Calculated properties

We ran r2SCAN+D3(BJ) on neutral As on the Au site in As1 Au1 Sn1 (space group P1) (vs. pure elements, 36 atoms/cell) (remark: doubtful: it includes the strain energy of another functional's geometry) and found that its E_f is 1.1 eV.
We ran PBEsol on the neutral Sc vacancy (next to 6 Cu, 2 Mg and 6 Sc) in Cu5 Mg1 Sc6 (space group Cmmm) (vs. pure elements, 36 atoms/cell) and found that its E_f is 0.6 eV.
When a neutral interstitial O atom in Cu5 Pd3 (space group Cmmm) (supercell of 32 atoms, under palladium-rich conditions) is calculated with r2SCAN, the E_f is 0.1 eV.
When a neutral Cu-on-Pd antisite in NbPdCu4 (space group F-43m) (24-atom cell, from the pure elements) is calculated with r2SCAN, the E_f is 1.2 eV.
When neutral Al on the Sb site (site 2 of 2) in ordered AlAs₀.₆Sb₀.₄ (space group R3m) (vs. pure elements, 40 atoms/cell) is calculated with r2SCAN (remark: doubtful), the E_f is 2.3 eV.
When the neutral Hf vacancy in Hf1 O4 Zn2 (space group Imma) (vs. pure elements, 28 atoms/cell) is calculated with PBEsol, the E_f is 15.0 eV.
We ran optB86b-vdW on the neutral Ir vacancy (site 3 of 3) in Al4 Ir5 Mo1 (space group P4/mmm) (vs. pure elements, 40 atoms/cell) (remark: doubtful: it includes the strain energy of another functional's geometry) and found that its E_f is 1.5 eV.
When neutral Ni on the Ta site in Ni1 Pd9 Ta2 (space group P4/mmm) (vs. pure elements, 48 atoms/cell) is calculated with r2SCAN, the E_f is 1.6 eV.
We ran AM05 on neutral Ga on the In site (site 2 of 2) in Ga2 In3 N8 Sc3 (space group C2/m) (vs. pure elements, 48 atoms/cell) (remark: doubtful: it includes the strain energy of another functional's geometry) and found that its E_f is -0.5 eV.
We ran LDA on neutral Ti on the Sr site (site 2 of 2) in O9 Sr3 Ta2 Ti1 (space group P3̄m1) (vs. pure elements, 45 atoms/cell) (remark: doubtful: it includes the strain energy of another functional's geometry) and found that its E_f is 4.4 eV.
We ran r2SCAN on the neutral Zr vacancy in Sc3 Zr1 (space group C2/m) (supercell of 32 atoms, under scandium-rich conditions) and found that its E_f is 1.8 eV.
We ran r2SCAN+D3(BJ)-ATM on neutral interstitial I in I6 Nb1 V1 (space group P3̄1m) (vs. pure elements, 24 atoms/cell) and found that its E_f is 2.5 eV.
When the neutral As vacancy (site 3 of 3) in ordered In₀.₂Ga₀.₈As (space group I4̄m2) (vs. pure elements, 30 atoms/cell) is calculated with r2SCAN, the E_f is 3.7 eV.
We ran r2SCAN on the neutral P vacancy in P1 Ru1 Sr1 (space group P4/nmm) (vs. pure elements, 24 atoms/cell) and found that its E_f is 5.0 eV.
We ran r2SCAN+D3(BJ) on a neutral Hf-on-Zr antisite in HfZr3Se8 (space group R-3m) (24-atom cell, from the pure elements) and found that its E_f is 0.1 eV.
When the neutral Si vacancy (site 5 of 8) in Ge1 Si11 (space group Fmm2) (supercell of 36 atoms, under germanium-rich conditions) is calculated with PBEsol, the E_f is 3.4 eV.
We ran r2SCAN+rVV10 on the neutral Mn vacancy in F5 Mn1 Rb2 (space group P4/mmm) (vs. pure elements, 32 atoms/cell) and found that its E_f is 9.0 eV.
When the neutral O vacancy (next to 2 Al and 1 Nb) in aluminum niobate (space group P2/c) (vs. pure elements, 48 atoms/cell) is calculated with MACE-MPA-0 (machine-learned potential), the E_f is 3.4 eV.
When neutral Hf on the Mg site (site 2 of 2) in Hf1 Mg3 Zr12 (space group P4/mmm) (vs. pure elements, 32 atoms/cell) is calculated with PBEsol, the E_f is 0.3 eV.
When neutral Zn on the Se site (site 2 of 3) in ordered ZnS₀.₅Se₀.₅ (space group P1) (vs. pure elements, 36 atoms/cell) is calculated with PBEsol, the E_f is 4.4 eV.
When the neutral Sr vacancy in Ir3 Rh1 Sr2 (space group R3̄m) (vs. pure elements, 24 atoms/cell) is calculated with vdW-DF3-opt1 (remark: doubtful: it includes the strain energy of another functional's geometry), the E_f is 3.6 eV.
When neutral interstitial Se in C1 Sc4 Se3 (space group Cmmm) (vs. pure elements, 32 atoms/cell) is calculated with r2SCAN+D3(BJ)-ATM, the E_f is 2.0 eV.
When neutral Ga on the Ir site (8-fold site) in Ga2 Ir3 La3 (space group P2₁/m) (vs. pure elements, 32 atoms/cell) is calculated with PBEsol, the E_f is 0.4 eV.
When neutral interstitial Sn in tin carbide (space group P3m1) (supercell of 30 atoms, under carbon-rich conditions) is calculated with PBEsol, the E_f is 6.0 eV.